HSEsol gives BaPtCuZn in No. 160 a computed band gap of 0.00 eV.
DFT-PBEsol gives TaTiSi2C4 in No. 156 a computed band gap of 0.00 eV.
HSE12s predicts that PbBrI in No. 166 (-2% biaxial strain in the (0001) plane) has a computed band gap of 2.68 eV.
DFT-HSE06 predicts that In4BiSb3 in No. 107 has a computed band gap of 0.00 eV.
DFT-HSE06 predicts that ZnCl2 (zinc chloride) in No. 122 has a computed band gap of 5.75 eV.
DFT-HSE06 predicts that Li7TaO6 in No. 146 (+2.4% biaxial strain in the (0001) plane) has a computed band gap of 5.59 eV.
DFT-HSE06 predicts that HgAlTeI in No. 156 has a computed band gap of 2.66 eV.
DFT-HSE06 predicts that VRuRhPt in No. 47 has a computed band gap of 0.00 eV.
DFT-HSE06 predicts that RuZnGa2 in No. 123 has a computed band gap of 0.00 eV.
DFT-HSE06 predicts that ordered Sr0.5Ca0.5GeSe2 in No. 10 (+2.4% biaxial strain in the (001) plane, other dimensions held) has a computed band gap of 1.94 eV.
DFT (LDA) predicts that HgCd2Se3 in No. 9 has a computed band gap of 0.00 eV.
DFT-r2SCAN gives Ga2S2Te in I41md (+0.75% biaxial strain in the (110) plane) a computed band gap of 2.46 eV.
DFT-PBEsol predicts that RbO2Cl in No. 15 has a computed band gap of 2.78 eV.
DFT-HSE06 predicts that LaAu4Sb in No. 216 has a computed band gap of 0.00 eV.
DFT-PBEsol gives ordered Zr4Hf0.5Ti0.5Ga in No. 139 a computed band gap of 0.00 eV.
DFT-HSE06 gives Ga5N4Sb in No. 44 (on the lattice of Ga5N4As) a computed band gap of 0.00 eV.